Simulation summary

Q: What does DFT-r2SCAN give for Nb on the Hf site in baddeleyite-type hafnium(IV) oxide (remark: the spin is unsure)?
A: The local moment on the Nb atom (charge -2, in its PAW sphere) is 0.89 μB.